1. Sb_5 cluster on the clean Ti-terminated TiN(111) surface, lowest-energy non-flat-lying structure: PBEsol (remark: the slab's magnetism may be an artefact; the heaped form may be barely stable, or a saddle) shortest Sb-Sb distance in the cluster 2.73 Å, d_min(Ti_surf) 2.63 Å, Σq_Bader over the cluster atoms -2.33 e, cluster net spin magnetic moment from Hirshfeld analysis 0.0 μ_B, cluster–support adhesion energy, E_adh (gas-phase cluster fixed in the adsorbed geometry as reference, positive for binding) 11.86 eV
2. Sb_4 supported on CH3-passivated Si(111), every top-layer Si atom capped by a single CH3, lowest-energy non-flat-lying structure: r2SCAN+rVV10 shortest Sb-Sb distance in the cluster 2.82 Å, d_min(H_surf) 3.34 Å, Σq_Bader over the cluster atoms 0.04 e, cluster net spin magnetic moment from Hirshfeld analysis 0.0 μ_B, cluster–support adhesion energy, E_adh (gas-phase cluster fixed in the adsorbed geometry as reference, positive for binding) 0.41 eV
3. cluster of 5 Sb atoms on the bare GaN(10-10) surface, energetically best arrangement flat on the substrate: r2SCAN+rVV10 shortest Sb-Sb distance in the cluster 3.02 Å, d_min(N_surf) 2.16 Å, Σq_Bader over the cluster atoms 1.54 e, cluster net spin magnetic moment from Hirshfeld analysis 0.7 μ_B, cluster–support adhesion energy, E_adh (gas-phase cluster fixed in the adsorbed geometry as reference, positive for binding) 12.15 eV
4. cluster of 6 Sb atoms on a 1L h-BN sheet, lowest-energy non-flat-lying structure: r2SCAN+rVV10 shortest Sb-Sb distance in the cluster 2.85 Å, d_min(N_surf) 3.64 Å, Σq_Bader over the cluster atoms 0.05 e, cluster net spin magnetic moment from Hirshfeld analysis 0.0 μ_B, cluster–support adhesion energy, E_adh (gas-phase cluster fixed in the adsorbed geometry as reference, positive for binding) 0.68 eV
5. Sb_6 adsorbed on pristine β-Mo2N(001), energetically best arrangement flat on the substrate: PBEsol shortest Sb-Sb distance in the cluster 2.81 Å, d_min(Mo_surf) 2.79 Å, Σq_Bader over the cluster atoms -1.06 e, cluster net spin magnetic moment from Hirshfeld analysis 0.0 μ_B, cluster–support adhesion energy, E_adh (gas-phase cluster fixed in the adsorbed geometry as reference, positive for binding) 20.15 eV
6. Sb_2 cluster on monolayer MoS2, lowest-energy non-flat-lying structure: r2SCAN+rVV10 shortest Sb-Sb distance in the cluster 2.48 Å, d_min(S_surf) 3.48 Å, Σq_Bader over the cluster atoms 0.06 e, cluster net spin magnetic moment from Hirshfeld analysis 0.0 μ_B, cluster–support adhesion energy, E_adh (gas-phase cluster fixed in the adsorbed geometry as reference, positive for binding) 0.29 eV
7. 5-atom antimony nucleus on the graphene surface, energetically best arrangement flat on the substrate: r2SCAN+rVV10 shortest Sb-Sb distance in the cluster 2.66 Å, d_min(C_surf) 3.61 Å, Σq_Bader over the cluster atoms 0.03 e, cluster net spin magnetic moment from Hirshfeld analysis 0.9 μ_B, cluster–support adhesion energy, E_adh (gas-phase cluster fixed in the adsorbed geometry as reference, positive for binding) 0.81 eV
8. m-HfO2(-111)-supported Sb_4 cluster (bare support), energetically best arrangement flat on the substrate: r2SCAN+rVV10 (remark: the flat form isn't level) shortest Sb-Sb distance in the cluster 2.73 Å, d_min(O_surf) 2.04 Å, Σq_Bader over the cluster atoms 0.15 e, cluster net spin magnetic moment from Hirshfeld analysis 0.0 μ_B, cluster–support adhesion energy, E_adh (gas-phase cluster fixed in the adsorbed geometry as reference, positive for binding) 2.44 eV
9. Sb cluster with 5 atoms on Ti(0001), energetically best arrangement flat on the substrate: PBEsol (remark: the program warned about an electronic state; the slab's magnetism may be an artefact) shortest Sb-Sb distance in the cluster 3.02 Å, d_min(Ti_surf) 2.65 Å, cluster net spin magnetic moment from Hirshfeld analysis 0.0 μ_B, cluster–support adhesion energy, E_adh (gas-phase cluster fixed in the adsorbed geometry as reference, positive for binding) 17.53 eV
10. Sb_3 on the α-cristobalite SiO2(101) surface, surface F concentration 4.9 nm⁻², lowest-energy non-flat-lying structure: r2SCAN+rVV10 shortest Sb-Sb distance in the cluster 2.69 Å, d_min(F_surf) 3.66 Å, Σq_Bader over the cluster atoms 0.07 e, cluster net spin magnetic moment from Hirshfeld analysis 0.9 μ_B, cluster–support adhesion energy, E_adh (gas-phase cluster fixed in the adsorbed geometry as reference, positive for binding) 0.35 eV